{"formula": "Mn4Se3Te", "sg": "Pmm2", "xc": "optB88-vdW+U", "hole mass (harmonic mean over directions) [m_e]": 0.275, "largest spin moment on one atom [μB]": 4.431}
{"formula": "GeO6Si2", "sg": "C2, no. 5", "case": "uniaxial strain ∥ [010]: +1.5%, transverse dimensions constant", "xc": "HSE06@PBE", "theoretical band gap [eV]": 6.5}
{"formula": "AlIn5P6", "sg": "P3m1, no. 156", "xc": "GFN1-xTB (tight binding)", "lowest optical phonon at the zone centre (negative if imaginary) [cm⁻¹]": 30.33}
{"formula": "L12 Fe3Pt", "case": "(001) in-plane biaxial strain of +2%", "xc": "PBE", "density [g/cm³]": 11.55, "mean distance to the nearest neighbour [Å]": 2.619, "shortest distance from Pt to its first shell of neighbours [Å]": 2.619, "longest distance from Pt to its first shell of neighbours [Å]": 2.692, "strain normal to the (001) plane [%]": -3.633}
{"formula": "AlN6Sc5", "sg": "C2/m, no. 12", "xc": "r2SCAN", "energy of formation [eV/atom]": -2.0}
{"formula": "AlCoCuTi", "sg": "P4mm, no. 99", "xc": "PET-OMat-S (machine-learned potential)", "bulk modulus [GPa]": 137}
{"formula": "As2In5P3", "sg": "Cm, no. 8", "case": "uniaxial [010] strain of +1.2%", "xc": "GFN1-xTB (tight binding)", "energy relative to the unstrained cell [meV/atom]": 0.713, "uniaxial stress, positive in tension [GPa]": 0.703}
{"formula": "SnSiO4", "sg": "P21", "case": "-0.8% biaxial strain in the (100) plane", "xc": "PBE", "theoretical band gap [eV]": 2.8}
{"formula": "CsO2Y", "sg": "P63/mmc, no. 194", "case": "6 GPa", "xc": "mBJ", "theoretical smallest direct gap [eV]": 4.105}
{"formula": "Ag4Lu3Sc", "sg": "Im-3m, no. 229", "xc": "LDA", "density of states at the Fermi level [states/eV per atom]": 0.606}
{"formula": "C3Ge2Si3Sn2", "sg": "P3m1, no. 156", "case": "(0001) in-plane biaxial strain of +0.5%", "xc": "LDA", "density of states within about 0.2 eV of the Fermi level [states/eV per atom]": 0.162}
{"formula": "O6TiZr2", "sg": "Immm, no. 71", "case": "1.5 GPa", "xc": "PBE", "lattice constant a [Å]": 3.569, "lattice constant b [Å]": 5.018, "lattice constant c [Å]": 10.58, "density [g/cm³]": 5.721, "mean distance to the nearest neighbour [Å]": 2.132, "shortest distance from Zr to its first shell of neighbours [Å]": 2.177}
{"formula": "Hg4SSe2Te", "sg": "Amm2, no. 38", "xc": "LDA", "lowest optical phonon at the zone centre (negative if imaginary) [cm⁻¹]": 10.81}
{"formula": "tetragonal FeTe", "measured": "ordered moment 2 μB (for Fe, approximate, slightly off-stoichiometric)", "xc": "rSCAN", "density of states within about 0.2 eV of the Fermi level [states/eV per atom]": 0.554, "mean Fermi velocity [10⁵ m/s]": 4.014, "spin polarisation near the Fermi level [%]": 29.78, "largest spin moment on one atom [μB]": 2.551}
{"formula": "C7GePb8", "sg": "P3m1, no. 156", "xc": "PBE", "theoretical band gap [eV]": 0.0}
{"formula": "EuNi2As2", "sg": "I4/mmm", "case": "+1.6% biaxial strain in the (001) plane, other dimensions held", "xc": "PBE", "mean distance to the nearest neighbour [Å]": 2.563, "shortest distance from As to its first shell of neighbours [Å]": 2.390, "longest distance from As to its first shell of neighbours [Å]": 2.390}
{"formula": "CrO3", "sg": "Ama2", "case": "-1.2% biaxial strain in the (001) plane", "measured": "unstrained CrO3 (Ama2): optical gap 2.0 eV (crystalline)", "xc": "HSE06", "theoretical band gap [eV]": 3.3}
{"formula": "AlC4SiTi6", "sg": "P-6m2, no. 187", "case": "(0001) in-plane biaxial strain of +2%", "xc": "PBEsol", "energy relative to the unstrained cell [meV/atom]": 11.87, "mean in-plane stress, positive in tension [GPa]": 7.763}
{"formula": "HfNb2O8Ti", "sg": "Pmmm, no. 47", "xc": "LAK", "net moment [μB/atom]": 0.2}
{"formula": "C2Hf4N3Zr", "sg": "Imm2, no. 44", "case": "(001) in-plane biaxial strain of -3%", "xc": "PBE", "volume [Å³/atom]": 12}
{"formula": "BeO", "sg": "P42/mnm", "measured": "BeO (P63mc): static permittivity 6.7 (at 1 GHz)", "xc": "PBEsol", "static permittivity": 7}
{"formula": "CoNa2NiO4", "sg": "P-3m1, no. 164", "case": "(0001) in-plane biaxial strain of +1.6%", "xc": "PBEsol", "theoretical band gap [eV]": 0.0}
{"formula": "GeHfO6Ta", "sg": "Imm2, no. 44", "case": "15 GPa", "xc": "r2SCAN", "lattice constant a [Å]": 3.463, "lattice constant b [Å]": 4.891, "lattice constant c [Å]": 10.26, "density [g/cm³]": 10.09, "mean distance to the nearest neighbour [Å]": 2.070, "shortest distance from O to its first shell of neighbours [Å]": 2.032}
{"formula": "N4Si2Zr", "sg": "R3m, no. 160", "xc": "PBEsol", "static permittivity": 30}